First-principles data

crystal, symmetry, system, method, result
Ag2NiAl3, No. 123, -, optB88-vdW, density of states within about 0.2 eV of the Fermi level 0.289 states/eV per atom
MnCo7, Fm-3m, -, HSE06, density of states within about 0.2 eV of the Fermi level 0.351 states/eV per atom; spin polarisation near the Fermi level -29.97 %; largest spin moment on one atom 3.780 μB
W5Cu, No. 65, on the lattice of W5Ag, LDA, density of states within about 0.2 eV of the Fermi level 0.860 states/eV per atom
Pt3Zn, No. 139, -, r²SCAN-L, density of states within about 0.2 eV of the Fermi level 1.173 states/eV per atom; mean Fermi velocity 2.553 10⁵ m/s
Ti6InSn, No. 187, on the lattice of Ti6InGe, MS2, density of states within about 0.2 eV of the Fermi level 0.773 states/eV per atom
ZrPd2P2, No. 164, -, M11-L, density of states within about 0.2 eV of the Fermi level 0.677 states/eV per atom
La3CuN3, P4/mmm, -, r²SCAN+SOC, density of states within about 0.2 eV of the Fermi level 0.203 states/eV per atom
TiCd2, P4/nmm, on the lattice of TiAg2, r2SCAN, "density of states within about 0.2 eV of the Fermi level 0.618 states/eV per atom; Drude plasma energy (mean over directions) 4.756 eV; Drude plasma energy (in the basal plane) 4.946 eV; Drude plasma energy (along c) 4.352 eV; resistivity times mean free path, ρλ (mean over directions) 12.21 10⁻¹⁶ Ω m²; resistivity times mean free path, ρλ (in the basal plane) 11.86 10⁻¹⁶ Ω m²"
Mo2CuAl5, No. 123, -, LDA, density of states within about 0.2 eV of the Fermi level 0.129 states/eV per atom
SrRhNi, Imma, -, r²SCAN+rVV10, density of states within about 0.2 eV of the Fermi level 0.738 states/eV per atom
ordered Hf3Te0.5Se1.5, No. 38, -, SCAN, density of states within about 0.2 eV of the Fermi level 0.295 states/eV per atom
HfZr3C2N2, No. 47, on the lattice of HfTi3C2N2, PBEsol, density of states within about 0.2 eV of the Fermi level 0.230 states/eV per atom
TaRhCo, P63/mmc, +1.5% biaxial strain in the (0001) plane, rSCAN, "density of states within about 0.2 eV of the Fermi level 0.945 states/eV per atom; energy relative to the unstrained cell 10.38 meV/atom; mean in-plane stress, positive in tension 7.968 GPa"
ScZrRuRh, F-43m, -, HSE06, density of states within about 0.2 eV of the Fermi level 0.224 states/eV per atom; mean Fermi velocity 5.287 10⁵ m/s; shear modulus (Hill average) 85.04 GPa; Young's modulus (Hill average) 219.8 GPa; elastic constant C11 316.6 GPa; elastic constant C12 106.2 GPa
CaAg3Ga2, No. 65, -1% biaxial strain in the (001) plane, optB88-vdW, density of states within about 0.2 eV of the Fermi level 0.343 states/eV per atom
hexagonal Fe2Ge, -, -, PBEsol, density of states within about 0.2 eV of the Fermi level 0.959 states/eV per atom; spin polarisation near the Fermi level -39.69 %; largest spin moment on one atom 2.278 μB
Au7Cu, Fm-3m, -, rev-vdW-DF2, density of states within about 0.2 eV of the Fermi level 0.315 states/eV per atom
Ta2Al3Pb, No. 69, -, HSE06, density of states within about 0.2 eV of the Fermi level 0.216 states/eV per atom; shear modulus (Hill average) 48.58 GPa; Young's modulus (Hill average) 126.1 GPa; Poisson's ratio (Hill average) 0.298; longitudinal speed of sound in a polycrystal 4.558 km/s; transverse speed of sound in a polycrystal 2.444 km/s
YScCuIn, No. 216, -, TPSS, density of states within about 0.2 eV of the Fermi level 0.884 states/eV per atom; mean Fermi velocity 2.281 10⁵ m/s
CaCuMgSi2, I-4m2, on the lattice of CaAgMgSi2, r2SCAN, density of states within about 0.2 eV of the Fermi level 0.199 states/eV per atom
Y2RhSi, No. 38, -, LDA, density of states within about 0.2 eV of the Fermi level 0.690 states/eV per atom; mean Fermi velocity 2.998 10⁵ m/s
1T-PdSe2, -, -, r²SCAN+D3(BJ), density of states within about 0.2 eV of the Fermi level 0.378 states/eV per atom; mean Fermi velocity 5.370 10⁵ m/s
PtAl4, No. 166, on the lattice of NiAl4, HSE06, density of states within about 0.2 eV of the Fermi level 0.274 states/eV per atom
BaRh2GeAs, No. 107, -, HSE06, density of states within about 0.2 eV of the Fermi level 0.323 states/eV per atom; shear modulus (Hill average) 45.56 GPa; Young's modulus (Hill average) 114.3 GPa; elastic constant C11 164.7 GPa; elastic constant C12 59.10 GPa; elastic constant C13 49.57 GPa
Ba4CoCuAg2N2, No. 139, -, LDA, density of states within about 0.2 eV of the Fermi level 0.502 states/eV per atom
Ti6PdCu, No. 200, -, HSE06, density of states within about 0.2 eV of the Fermi level 0.634 states/eV per atom
TiMo2Se6, No. 156, -, HSE06+D3(BJ), density of states within about 0.2 eV of the Fermi level 0.099 states/eV per atom; shear modulus (Hill average) 42.74 GPa; Young's modulus (Hill average) 104.3 GPa; elastic constant C11 190.4 GPa; elastic constant C12 54.62 GPa; elastic constant C13 18.13 GPa
TaOsP, No. 189, -, TM, density of states within about 0.2 eV of the Fermi level 0.772 states/eV per atom
Sr2CoCu, No. 160, -, LDA, density of states within about 0.2 eV of the Fermi level 0.751 states/eV per atom; mean Fermi velocity 2.205 10⁵ m/s; largest spin moment on one atom 0.000 μB
Ga2NP, No. 160, -, WC, density of states within about 0.2 eV of the Fermi level 0.080 states/eV per atom
Mg2TiCu, No. 139, on the lattice of Mg2ZrCu, HSE06, density of states within about 0.2 eV of the Fermi level 0.415 states/eV per atom
InGaNAs, No. 6, -, PBEsol+D3(BJ), density of states within about 0.2 eV of the Fermi level 0.182 states/eV per atom